First-principles data

PET-OMat-S (machine-learned potential) predicts that In₄Al₂ZnMgSr₄ [P1, #1] has a shear modulus (VRH average) of 21.72 GPa, a Young's modulus E in the Hill approximation of 53.82 GPa, a highest Γ-point phonon frequency of the simulation cell of 229.8 cm⁻¹, an energy of mixing ΔE_mix (reference states: Sr₂MgAlIn₂ and Sr₂ZnAlIn₂, both in space group Cm) of 2.533 meV per atom, a polycrystalline Poisson's ratio ν (Hill average) of 0.239 and a polycrystalline P-wave velocity of 3.696 km s⁻¹.
MACE-MPA-0+D3(BJ) (machine-learned potential) predicts that Ga₂GeSe [I4̄2d, #122] (at a pressure of 4 GPa) (remark: without LO-TO splitting) has a highest optical phonon frequency at Γ of 291 cm⁻¹.
DFT (r2SCAN) gives KFrBrCl [P2/m, #10] a cell volume per atom of 40.8 A^3/atom.
DFT-PBEsol predicts that ordered Cd₀.₅Hg₀.₅S [R3m, #160] has a cell volume per atom of 25.0 A^3/atom.
optB88-vdW predicts that GaAlPN [I4̄m2, #119] has a cell volume per atom of 13.3 A^3/atom.
hybrid DFT (HSE06) predicts that Ti3AuN2 [P63/mmc] has a theoretical VBM–CBM gap of 0.00 eV.
r2SCAN+D3(BJ) gives ZrHf₂S₂Se₄ [P3m1, #156] an electron effective mass m* of 0.63 m_e.
DFT (r2SCAN) predicts that Al3PAs2 [Imm2] has a theoretical minimum direct band gap of 1.952 eV.